Simulation summary

We ran HSE06 on the V(Al) defect in theta-aluminum oxide (charge -1, spin 1, on the Al site with 4 O at a mean 1.77 Å, about C2h symmetry, nucleus: O with 2 Al at 1.89 Å, with the most spin, mean of 2 alike) and found that its p-orbital spin population in the atom's PAW sphere is 0.711 electrons.

We ran r2SCAN with HSE06 band edges on the B(O) defect in tetragonal hafnium orthosilicate (I4₁/amd, tetragonal) (remark: an unsure finite-size correction; the host's gap may be too narrow) and found that its (5+/3+) thermodynamic transition level above the valence band edge is 2.59 eV and its (5+/3+) thermodynamic transition level below the conduction band edge is 4.66 eV.

We ran LDA on wurtzite AlN with Ca on 8.33% of the cation sites and Si on 8.33% of the cation sites ((0001) film at +2% biaxial strain, one quasi-random Al40Ca4Si4N48 cell, uniform polarization reversal through the layered hexagonal structure) (remark: not checked against measurements) and found that its ferroelectric switching barrier is 277.1 meV per formula unit, its energy of the switched state relative to the initial state, with the dopant sites unchanged is 2.7 meV per formula unit and its spontaneous polarization Ps (half the switched charge along c) is 123.7 μC/cm².

We ran r2SCAN+rVV10 on a C atom (bonded to 3 H and In; C-In 2.16 Å) of intact adsorbed InMe3 on a-SiO₂ (4.1 OH/nm²) (areal coverage of 0.69 per square nanometer) (remark: one small patch, and a learned potential made the glass; the surface is metastable, as it has a lower form) and found that its internuclear distance of the carbon-hydrogen bond is 1.09 Å and its vertical distance above the highest heavy atom of the adsorbate-free surface is 1.8 Å.

When one H2O molecule in borophosphosilicate glass with three B and two P to 14 Si (modelled as Si28B6P4O75) (at one cell's lowest site, centred 1.93 Å from the nearest atom of the undisturbed glass, closest contact H to O 1.36 Å) is calculated with rev-vdW-DF2 on r2SCAN+rVV10 geometries (remark: not checked against measurements; the glass is a bond-switching model), the insertion energy (from the gas phase, negative when bound) is -0.55 eV.

We ran PW6B95-D3(BJ)//ωB97X-D3(BJ) on the homogeneous gas reaction in which In(CH₃)₃ and SiH₂I₂ swap ligands to yield In(CH₃)₂I and SiH₂ICH₃ (remark: not checked against measurements) and found that its singlet TS enthalpy relative to isolated reactants (T = 298 K) is 56.9 kJ mol⁻¹.

We ran HSE06 on interstitial hydrogen in amorphous indium gallium zinc oxide (In:Ga:Zn = 1:1:4) (156-atom cell, configuration 2, Fermi energy at the conduction band edge, ½H₂ reference) (remark: a learned potential made the glass; not checked against measurements) and found that its formation energy E^f[X^q] of the lowest-energy site, q = +1 is -1.25 eV and its formation energy at the most stable site in charge state -1 (hydride only at charge -1) is 0.76 eV.

We ran PBEsol on a 3-atom Co nanocluster on the Si(100)-(2×1) surface whose dimer atoms are each terminated by one H (lowest-energy structure found, surface reactions included) (remark: the same calculation in r2SCAN+rVV10 missed its lab check; an atom lies within the surface; it reacts with the surface, and a lower structure may well be missing) and found that its binding energy per atom relative to isolated adatoms (positive = bound) is 0.08 eV, its formation energy per atom relative to the bulk metal is 0.81 eV and its Eb/n relative to isolated gas-phase atoms (positive = bound) is 5.01 eV.